First-principles data

Q: What does rMS-RPBEl give for substitutional Ga on the Cu site (GaCu) in stannite copper zinc germanium selenide (substitution level 1/8) (remark: doubtful: it includes the strain energy of another functional's geometry)?
A: The ΔE_sub is 0.51 eV.

Task: estimate the rVV10 result for substitutional I on the Te site (ITe) (site 1 of 4) in GaAuTe₂ [P1, #1] (substitution level 1/12) (remark: doubtful).
Answer: ΔE_sub -0.38 eV

Task: estimate the PET-OMat-S (machine-learned potential) result for Os substituting for Fe in FeCo4Ga3 [P4/mmm] (1 in 4).
Answer: ΔE_sub 1.22 eV

Q: What does GAM give for substitutional Ag on the Cu site (AgCu) (site 1 of 2) in kesterite copper zinc germanium sulfide [I4̄, #82] (substitution level 1/8)?
A: The ΔE_sub is 0.30 eV.

Task: estimate the PET-OMAD-S (machine-learned potential) result for substitutional Ga on the Al site (GaAl) in Al₂Sc₆N [Fm3̄m, #225] (substitution level 1/8).
Answer: ΔE_sub -0.36 eV

Task: estimate the BEEF-vdW result for substitutional Be on the Bi site (BeBi) (3-fold site) in laitakarite (Bi₄Se₃) [R3̄m, #166] (substitution level 1/16).
Answer: ΔE_sub 1.96 eV

Task: estimate the rev-vdW-DF2 result for substitutional Bi on the Hf site (BiHf) (5-fold site) in Hf₃S₄Te₂ [C2/m, #12] (substitution level 1/9).
Answer: ΔE_sub 3.96 eV

Q: What does PET-OMat-S+D3(BJ) (machine-learned potential) give for Pb substituting for Al (site 1 of 2) in LiHAlPO5 [P-1] (1 in 4)?
A: The ΔE_sub is 7.37 eV.

Q: What does r2SCAN give for substitutional In on the Cd site (InCd) in Hg₂CdMgTe₄ [P4̄2m, #111] (substitution level 1/4)?
A: The ΔE_sub is 0.90 eV.

Task: estimate the mBEEF result for substitutional As on the Se site (AsSe) in InSbSe₂ [R3̄m, #166] (substitution level 1/14) (remark: doubtful: it includes the strain energy of another functional's geometry).
Answer: ΔE_sub 0.57 eV

Q: What does r2SCAN+D3(BJ) give for substitutional Cl on the Se site (ClSe) in germanium diselenide (GeSe₂) [C2/m, #12] (substitution level 1/24)?
A: The ΔE_sub is 0.28 eV.

Task: estimate the r2SCAN result for Au substituting for Si (site 2 of 2) in 4H-SiC [P63mc] (1 in 16).
Answer: ΔE_sub 6.30 eV